First-principles data

DFT-r2SCAN gives Ti₃VC₄ [Cmmm, orthorhombic] a stiffness matrix element C11 of 549 GPa, a stiffness matrix element C12 of 134 GPa, a stiffness matrix element C13 of 148 GPa, a stiffness matrix element C22 of 573 GPa, a stiffness matrix element C23 of 134 GPa and a stiffness matrix element C33 of 549 GPa.
r2SCAN+rVV10 gives WMoSe₃S [P6̄m2, hexagonal] a stiffness matrix element C11 of 207 GPa, a stiffness matrix element C12 of 47.8 GPa, a stiffness matrix element C13 of 11.0 GPa, a stiffness matrix element C33 of 48.5 GPa and a stiffness matrix element C44 of 15.7 GPa.
DFT-r2SCAN gives Ag₂CuF₆ [P2₁/c, monoclinic] a stiffness matrix element C46 of -11.2 GPa.
DFT-r2SCAN predicts that Ca₂Au₃ZnGa₄ [P4̄m2, tetragonal] has a stiffness matrix element C11 of 108 GPa, a stiffness matrix element C12 of 50.7 GPa, a stiffness matrix element C13 of 77.2 GPa, a stiffness matrix element C33 of 118 GPa, a stiffness matrix element C44 of 23.7 GPa and a stiffness matrix element C66 of 22.5 GPa.
DFT-r2SCAN predicts that Dy2Ni3B6 [Cmmm] has a stiffness matrix element C44 of 154 GPa, a stiffness matrix element C55 of 171 GPa and a stiffness matrix element C66 of 147 GPa.
DFT-r2SCAN gives Y₇Ga₃N₂ [Cmmm, orthorhombic] (remark: elastically unstable) a stiffness matrix element C44 of -3.6 GPa, a stiffness matrix element C55 of 59.7 GPa and a stiffness matrix element C66 of 46.4 GPa.
DFT-r2SCAN gives NbNiPd₆ [Fmmm, orthorhombic] a stiffness matrix element C44 of 100 GPa, a stiffness matrix element C55 of 43.8 GPa and a stiffness matrix element C66 of 103 GPa.
DFT-r2SCAN predicts that Er5(BO3)2F9 [C2/c] has a stiffness matrix element C44 of 78.7 GPa, a stiffness matrix element C55 of 57.3 GPa, a stiffness matrix element C66 of 65.4 GPa, a stiffness matrix element C15 of 18.0 GPa, a stiffness matrix element C25 of -10.9 GPa and a stiffness matrix element C35 of -5.2 GPa.
r2SCAN+rVV10 predicts that Cs₂Bi₂US₆ [C2/m, monoclinic] has a stiffness matrix element C11 of 71.4 GPa, a stiffness matrix element C12 of 24.0 GPa, a stiffness matrix element C13 of 17.5 GPa, a stiffness matrix element C22 of 72.3 GPa, a stiffness matrix element C23 of 19.8 GPa and a stiffness matrix element C33 of 52.3 GPa.
r2SCAN+rVV10 gives LiCaBi [Pnma, orthorhombic] a stiffness matrix element C11 of 77.6 GPa, a stiffness matrix element C12 of 19.2 GPa, a stiffness matrix element C13 of 10.4 GPa, a stiffness matrix element C22 of 80.2 GPa, a stiffness matrix element C23 of 30.0 GPa and a stiffness matrix element C33 of 50.6 GPa.
r2SCAN+U gives Ca₂Cr₂O₇ [P1̄, triclinic] a stiffness matrix element C44 of 25.6 GPa, a stiffness matrix element C55 of 47.0 GPa, a stiffness matrix element C66 of 42.2 GPa, a stiffness matrix element C14 of -1.5 GPa, a stiffness matrix element C15 of -21.4 GPa and a stiffness matrix element C16 of -21.5 GPa.
DFT-r2SCAN gives Ho₃Rh₃Ga₈ [Immm, orthorhombic] a stiffness matrix element C11 of 186 GPa, a stiffness matrix element C12 of 76.7 GPa, a stiffness matrix element C13 of 68.9 GPa, a stiffness matrix element C22 of 156 GPa, a stiffness matrix element C23 of 79.8 GPa and a stiffness matrix element C33 of 174 GPa.
DFT-r2SCAN predicts that Li₇NbO₆ [R3, rhombohedral] has a stiffness matrix element C11 of 170 GPa, a stiffness matrix element C12 of 62.7 GPa, a stiffness matrix element C13 of 65.6 GPa, a stiffness matrix element C33 of 189 GPa, a stiffness matrix element C44 of 79.8 GPa and a stiffness matrix element C14 of 9.5 GPa.
r2SCAN+U predicts that CaLa₂VO₆ [P2₁/c, monoclinic] has a stiffness matrix element C44 of 70.8 GPa, a stiffness matrix element C55 of 67.5 GPa, a stiffness matrix element C66 of 76.8 GPa, a stiffness matrix element C15 of -1.2 GPa, a stiffness matrix element C25 of 12.5 GPa and a stiffness matrix element C35 of -15.8 GPa.
DFT-r2SCAN gives Sr₃AgAu₃ [C2/m, monoclinic] a stiffness matrix element C44 of 22.4 GPa, a stiffness matrix element C55 of 22.4 GPa, a stiffness matrix element C66 of 21.4 GPa, a stiffness matrix element C15 of 0.8 GPa, a stiffness matrix element C25 of 6.6 GPa and a stiffness matrix element C35 of 2.0 GPa.
DFT-r2SCAN gives Hf₄GaGe [I422, tetragonal] a stiffness matrix element C11 of 236 GPa, a stiffness matrix element C12 of 83.6 GPa, a stiffness matrix element C13 of 76.6 GPa, a stiffness matrix element C33 of 261 GPa, a stiffness matrix element C44 of 109 GPa and a stiffness matrix element C66 of 78.5 GPa.
r2SCAN+rVV10 predicts that BaCa5As4 [C2/m] has a stiffness matrix element C11 of 30.7 GPa, a stiffness matrix element C12 of 38.7 GPa, a stiffness matrix element C13 of 12.4 GPa, a stiffness matrix element C22 of 82.6 GPa, a stiffness matrix element C23 of 26.4 GPa and a stiffness matrix element C33 of 103 GPa.
r2SCAN+rVV10 predicts that AlSb₂Te₂BrCl₄ [C2/c, monoclinic] has a stiffness matrix element C46 of -0.9 GPa.
DFT-r2SCAN predicts that BaB₂S₆ [Cmce, orthorhombic] has a stiffness matrix element C44 of 4.5 GPa, a stiffness matrix element C55 of 7.6 GPa and a stiffness matrix element C66 of 49.3 GPa.
DFT-r2SCAN predicts that Sc₃RhAl₃Si₂ [P6̄2m, hexagonal] has a stiffness matrix element C11 of 218 GPa, a stiffness matrix element C12 of 58.1 GPa, a stiffness matrix element C13 of 73.3 GPa, a stiffness matrix element C33 of 218 GPa and a stiffness matrix element C44 of 107 GPa.
r2SCAN+rVV10 gives NbS3 [P21/c] a stiffness matrix element C11 of 187 GPa, a stiffness matrix element C12 of 20.3 GPa, a stiffness matrix element C13 of 24.2 GPa, a stiffness matrix element C22 of 141 GPa, a stiffness matrix element C23 of 9.4 GPa and a stiffness matrix element C33 of 51.2 GPa.
r2SCAN+rVV10 gives MgBeTe₂ [Pmn2₁, orthorhombic] a stiffness matrix element C44 of 30.4 GPa, a stiffness matrix element C55 of 28.2 GPa and a stiffness matrix element C66 of 14.1 GPa.
DFT-r2SCAN predicts that Cu₃(P₂O₇)₂ [P1̄, triclinic] has a stiffness matrix element C45 of 5.2 GPa, a stiffness matrix element C46 of -20.7 GPa and a stiffness matrix element C56 of 5.1 GPa.
DFT-r2SCAN gives K₄(H₃PO₄)(HSO₄)₂(SO₄) [P1, triclinic] a stiffness matrix element C24 of -7.0 GPa, a stiffness matrix element C25 of 0.0 GPa, a stiffness matrix element C26 of -2.7 GPa, a stiffness matrix element C34 of -5.0 GPa, a stiffness matrix element C35 of -3.3 GPa and a stiffness matrix element C36 of -1.3 GPa.